Calculated properties

Ba3NbVO7(O2) [P1] was studied in DFT (r2SCAN), where its formation energy from the elements equals -2.88 eV/atom.